Calculated properties

crystal & space group & functional & remark & energy of mixing from TaSe2 and TaS2 in the R-3m structure [meV/atom] \\
\hline
ordered TaSe0.25S1.75 & #160 & SevenNet-0 (machine-learned potential) & doubtful: it includes the strain energy of another functional's geometry & 1.191 \\